According to HSE06 hybrid DFT, a carbon substitutional on aluminum in w-aluminum nitride (total magnetic moment 1 μB for q = +2 and 0 μB for q = +1) (remark: one vibration describes it poorly; from an extrapolated curve; such values missed their lab check) has a Huang Rhys factor (charge +2, from the geometry of charge +1) of 47.
At the rev-vdW-DF2 level, CH₃NHCH₂(a) → CH₃NHCH(a) + H(a) on CoSi₂(110)-Co/Si (remark: not checked against measurements) shows a reaction energy (each species adsorbed separately) of 0.35 eV.
According to transition-state theory on r2SCAN+rVV10, a single Ni adatom on bare TiC(100) (remark: this method missed its lab check on barriers) has a rate per path of hopping in the easiest direction (25 °C) of 1e+10 s⁻¹, a rate per path of hopping in the easiest direction (100 °C) of 3.4e+10 s⁻¹ and a rate per path of hopping in the easiest direction (250 °C) of 1.4e+11 s⁻¹.
According to HSE06 hybrid DFT, an O vacancy with added H near the interface of monoclinic HfO2(001) on amorphous SiO2 (0.8 Å into the monoclinic HfO2 from interface 2) (remark: one site in one model; a metastable level; the passivant doesn't stay bonded at the defect; includes a wider rearrangement of the stack; its depth differs with its charge; this method missed its lab check) has a transition level above valence band of monoclinic HfO2 (+3/+2) of 3.85 eV.
According to DFT (PBEsol), the band of the bend of OH bonded to Ga and Hf (mixed with the Hf-O stretch of O bonded to Ga and Hf; Hf-O stretch of OH bonded to Hf; one mode per cell) at the reacting site after the step Hf-O-H* + GaMe3 → Hf-O-GaMe2* + CH4 (earlier: HfCl4 binds at O-H and loses Cl as HCl, then H2O replaces the grafted group's Cl with OH, releasing HCl (three times)) on α-cristobalite SiO₂(101) with a single-silanol density of 4.9 nm⁻² (slab model with a cell area of 1.6 nm²) (remark: not checked against measurements; the product may have lower forms) has an infrared intensity (per cell, field normal to the surface) of 4.7 km/mol.
According to HSE06 on r2SCAN+rVV10 geometries, vacancy-compensated antipolar Pbca-HfO₂ (6.25 cation% Al, 6.25 cation% Gd, 3.12% of O sites vacant) (zero stress, one Hf₂₈Al₂Gd₂O₆₂ special quasirandom structure (SQS)) (remark: not checked against measurements; the polar phase is strongly distorted) has an energy relative to the polar Pca21 phase of -3.6 meV per formula unit.
According to r2SCAN+rVV10//rev-vdW-DF2, the reaction MoCp(CO)2(NO)* → MoCp(CO)(NO)* + CO* on Mo(110) precovered with 9.1 CO per nm² (periodic surface cell of 1.75 square nanometres) (remark: the same calculation in rev-vdW-DF2 missed its lab check on clean surfaces' barriers; an adsorbed state may be short-lived; the barrier may be too high, as the path starts above the reactants' lowest state) has an activation barrier from the adsorbed reactant of 1.43 eV.
According to r2SCAN ΔSCF on r2SCAN+rVV10 geometries, an Al atom (in C4H10AlO; bonded to O and C, and to 3 O of the surface) of the adsorbed product of the step O-H* + AlMe2(OiPr) → O-AlMe(OiPr)* + CH4 on chlorinated α-Al₂O₃(0001), with 5.1 terminal Cl and 5.1 bridging OH per nm² (0.73 nm⁻² coverage) (remark: not checked against measurements; the product may have lower forms) has a core-level Al 2p3/2 binding-energy shift (relative to Al bonded to O and 2 C in gaseous AlMe2(OiPr)) of 1.79 eV, an initial-state part of the Al 2p3/2 shift (relative to Al bonded to O and 2 C in gaseous AlMe2(OiPr)) of 2.93 eV and a final-state (screening) part of the Al 2p3/2 shift (relative to Al bonded to O and 2 C in gaseous AlMe2(OiPr)) of -1.14 eV.
At the ωB97M-V/SMD//B3LYP-D4 level, the aqueous cleavage of the Si-C bond of SiF3-C6H5 (a cluster model of a low-k film, as made or after a plasma) by HF (3 further explicit waters, etchant at 1 mol/L, associative path) (remark: this method missed its lab check) shows a Gibbs energy of the reactant complex relative to the separated reactants (25 °C) of 22.4 kJ/mol, a Gibbs energy of the first transition state relative to the separated reactants (Si-F forms and H transfer, 25 °C) of 32.1 kJ/mol, a Gibbs energy of the intermediate relative to the separated reactants (adduct, 25 °C) of 8.7 kJ/mol, a Gibbs energy of the second transition state relative to the separated reactants (Si-C breaks and 2 H transfers, 25 °C) of 111.1 kJ/mol and a Gibbs energy of the product complex relative to the separated reactants (25 °C) of -89.7 kJ/mol.
According to PW6B95-D3(BJ)//ωB97X-D3(BJ), Cu(acac)2 + SiCl₄ → Cu(acac)Cl + SiCl₃OC(CH₃)(CHC(CH₃)(O)) (gas phase) (acac: acetylacetonate) (remark: not checked against measurements) has a transition-state enthalpy at 298 K (relative to the separated reactants, doublet path, step 1 of 2) of 37.9 kJ/mol.
At the DD-PBE0 on HSE06 geometries level, a pair made of a fluorine substitutional on oxygen and a fluorine substitutional on oxygen in C-type yttrium oxide (charge -1, spin 1/2, about C1 symmetry, nucleus: Y with 6 O at 2.25 to 2.37 Å, 3.67 Å from the atom with the most spin) shows a net spin on the atom (in its Voronoi cell) of 0.128 electrons.
At the r2SCAN+rVV10 level, the band of the Si-B stretch of BH bonded to B and Si (mixed with the motion of the slab's own bonds; one mode per cell) at the reacting site after the step Si-H* + B2H6 → Si-B2H5* + H2 on Si(100)-(2×1), with one H on each dimer atom (1.2 nm² cell) (remark: the product may have lower forms) shows a harmonic wavenumber of 608 cm-1 and a harmonic wavenumber with D in place of H of 551 cm-1.
According to PBE0-D3(BJ)//ωB97X-D3(BJ), the gas-phase dissociation Mo(vtms)(CO)4 → Mo(CO)4 + SiMe3(vinyl) (vtms: vinyltrimethylsilane) (remark: not checked against measurements; a structure keeps a stray imaginary mode) has a bond dissociation energy at 0 K of 1.61 eV.
According to r2SCAN with a full core hole, an O atom (neighbours Zn at 1.89 Å (which has 4 O), Ga at 1.90 Å (5 O), Zn at 1.94 Å (4 O); 3.5 Å from the defect) at an O vacancy (charge 0; the missing O was bonded to 1 Ga and 3 Zn; nearest metals Zn at 1.6 Å, Ga at 1.6 Å, Zn at 2.4 Å, Zn at 2.4 Å and Ga at 3.2 Å) in a-GaZnO (Ga:Zn = 1:5) (1 eV smearing, energy calibration from the experimental ZnO peak position) (remark: such values missed their lab check; a learned potential made the glass) has an onset of the O K-edge absorption (where the cross-section reaches 0.25 Mb) of 531.75 eV, a centroid of the O K-edge absorption (over 528 to 548 eV) of 538.86 eV, a peak energy of the O K-edge absorption (1st of 4 peaks) of 534.7 eV, a peak energy of the O K-edge absorption (2nd of 4 peaks) of 538.4 eV, a peak energy of the O K-edge absorption (3rd of 4 peaks) of 542.6 eV and a peak energy of the O K-edge absorption (4th of 4 peaks) of 547.4 eV.
According to rev-vdW-DF2, the band of the antisymmetric deformation of CH3 bonded to C (mixed with the bend of CH bonded to two C and Ru; 2 modes per cell) at the reacting site after the step Ru(EtCp)2 → C14H17Ru* + H* (Ru(EtCp)2 dissociates at a C-H bond of an ethyl's CH3) on Ir(111) with 0.25 ML of O in fcc hollows, (2×2) (slab model with a cell area of 1.0 nm²) (remark: such values missed their lab check in r2SCAN+rVV10; the product may have lower forms) has a harmonic wavenumber (intensity-weighted mean) of 1437 cm-1.
According to LAK ΔSCF on r2SCAN geometries, an O atom (bonded to 1 Al at 1.83 Å and 2 Hf at 2.02 to 2.19 Å; bonded to the added Al; 1.9 Å into the monoclinic HfO2(010) from the electrode's outer plane) at Al on Ti's site (in the electrode's outer plane) in a stack of monoclinic HfO2(010) between TiN(001) electrodes with 7.5 more O per nm² (remark: atoms' shifts narrowly missed their lab check; one small model of the interface) has a core-level O 1s binding-energy shift (relative to the same atom without the defect) of 0.14 eV.
According to PBE0-D3(BJ)/SMD//B3LYP-D4, the aqueous oxidation of the Si-Si bond of Si(NH2)3-SiH3 (a cluster model of silicon-rich nitride) by H2O2 (microsolvated by 3 additional H2O, c(etchant) = 1 mol/L, oxidation in multiple steps) (remark: this method missed its lab check; the change with temperature is unreliable) has a log10 of the Eyring rate per bond in s⁻¹ (80 °C, 1 mol/L of etchant) of 4.3.
According to LAK on r2SCAN geometries, an O atom (bonded to 1 In and 3 Zn; 3.99 Å from the defect) at an O vacancy holding two H (charge +2; as one H on metal and a hydroxyl; the missing O was bonded to 2 In and 2 Zn; nearest metals In at 2.1 Å, Zn at 2.1 Å, Zn at 2.4 Å, In at 2.8 Å and Zn at 3.0 Å) in a-InZnO (In:Zn = 1:2) (remark: such values missed their lab check; a learned potential made the glass) has a quadrupole coupling C_Q of ¹⁷O of -2.02 MHz.
According to binary-encounter-Bethe (BEB) theory on G0W0 levels//ωB97X-D3(BJ), gaseous PdCl2(cod) (name: dichloro(1,5-cyclooctadiene)palladium) (remark: not checked against measurements) has a peak total electron-impact ionization cross section of 34.1 Å² and an electron energy at the peak of the ionization cross section of 72 eV.
At the ωB97X-D3(BJ) level, the GeCl₄ + GeH₄ → GeHCl₃ + GeH₃Cl TS (ligand exchange, gas phase) (singlet reaction channel) shows a Ge-Cl distance (forming bond) of 2.51 Å and a Ge-Cl Mayer bond order (forming bond) of 0.46.
According to PBEsol ΔSCF on HSE06 geometries, an In atom (bonded to 4 O at 1.99 to 2.42 Å and 1 N at 2.17 Å; bonded to the added N; 0.5 Å into the amorphous SiO2 from the interface) at an O vacancy with added N (charge -1; at the interface) in a stack of amorphous SiO2 on amorphous InGaZnO4 (remark: atoms' shifts narrowly missed their lab check; one small model of the interface; includes a wider rearrangement of the stack; includes this model's interface dipole) has a core-level In 3d binding-energy shift (relative to the mean line inside the amorphous InGaZnO4 without the defect) of 0.27 eV, an initial-state part of the In 3d shift (relative to the mean line inside the amorphous InGaZnO4 without the defect) of 0.07 eV and a final-state (screening) part of the In 3d shift (relative to the mean line inside the amorphous InGaZnO4 without the defect) of 0.20 eV.
At the RPBE//r2SCAN+rVV10 level, the etch step (*N)SiF3 + H2O(g) → *NH + SiF3(OH)(g) (H2O breaking the last Si-N back bond; once the site has reacted with 2 HF) on Si₃N₄ (amorphous, surface NH₂: 4.3 nm⁻², surface NH: 4.3 nm⁻²) (at the Si atom initially coordinated to three F at 1.58, 1.58 and 1.58 Å and one N at 1.67 Å, breaking the 1.67 Å bond, 1.16 nm² supercell) (remark: r2SCAN+rVV10 missed its lab check on barriers; a lower path may exist; its edge-sharing tetrahedra may be unusually reactive; one patch of a glass that a learned potential made; one site of one small amorphous model; the surface is metastable, as it has a lower form) shows an activation barrier (from the adsorbed state) of 1.37 eV, a transition-state energy (relative to the separated reactants) of 1.33 eV and a reverse barrier (from the adsorbed products) of 1.80 eV.
At the PBEsol ΔSCF on r2SCAN+rVV10 geometries level, a C atom (bonded to H and 2 C) of intact adsorbed hexafluoroacetylacetone (enol) on clean Ge(100)-p(2×2) surface with asymmetric dimers (0.78 nm⁻² coverage) (remark: not checked against measurements) shows a core-level C 1s binding-energy shift (relative to C bonded to H and 2 C in gaseous Hhfac) of -2.50 eV.
According to r2SCAN+rVV10, the etch step *GaF + HF(g) → *GaF-F + H (on 1 O), where F is shared with In (HF splitting its H-F bond; once the site has reacted with 1 HF) on adsorbate-free amorphous InGaZnO₄ (at a site with one Ga that starts bonded to O at 1.87, O at 1.89, O at 1.90, O at 1.94 and F at 2.20 Å, 1.16 nm² cell) (remark: not checked against measurements; one patch of a glass that a learned potential made; the reference surface relaxed to a lower form) has an adsorption energy before reaction (negative if bound) of -0.65 eV.